Calculated properties

| Formula | Symmetry | System | Functional | Remark | Result |
|---|---|---|---|---|---|
| SnGeTe3 | P-31m | - | rVV10 | - | atomic volume 33.0 Å³ per atom |
| tetragonal LaVO4 | I41/amd | - | DFT (PBEsol) | - | enthalpy of formation -3.09 eV atom⁻¹ |
| LaAgO | P4/nmm | - | MS2 | doubtful: it includes the strain energy of another functional's geometry | enthalpy of formation -2.05 eV atom⁻¹ |
| MgNi2Al | P4/mmm | +2.25% uniaxial strain along [110], other dimensions held | DFT (PBEsol) | - | lowest zone-centre optic mode frequency (negative when imaginary) 160.1 1/cm |